| formula | symmetry | functional | calculated Eg (direct) [eV] | calculated band gap including spin-orbit coupling [eV] |
|---|---|---|---|---|
| LiAgPdBr6 | P-31c, #163 | HSE | 1.33 | 1.11 |